First-principles data

According to r2SCAN with spin–orbit coupling, BaTl2 [P6_3/mmc] (remark: The undoped crystal's own electrons and holes change the coefficient by 10 μV/K or more up to 10²⁰ per cm³ at 300 K, up to 10²⁰ at 600 K and up to 10²¹ at 900 K, and the second set's often at heavier doping and lower temperature too. Those values, of which some even have their sign reversed, hang on the overlap, and on giving electrons and holes the same relaxation time. r2SCAN can close a real gap. HSE06 gives these bands no gap) has a undoped Seebeck coefficient with scattering by density of states (300 K) of 22 μV/K, a undoped Seebeck coefficient with scattering by density of states (600 K) of 24 μV/K and a undoped Seebeck coefficient with scattering by density of states (900 K) of 20 μV/K.